Compound, System, Functional, Remark, "Outward kinetic energy of the emitted chlorine atom far from the surface, estimated for a recoil of 6.365 eV [eV]"
"hydroxylated monoclinic HfO2(001), with 7.6 bridging OH per nm², then modified (added HCl: 0.9 per nm²)", "recoil ejection of Cl from the surface, T = 0 K, cell area A = 1.06 nm², outward recoil ⊥ surface, outermost Cl bound to 1 surface Hf", r2SCAN molecular dynamics, "not checked against measurements; it probably comes clear as an ion, and the cost of making it neutral is counted", 0.15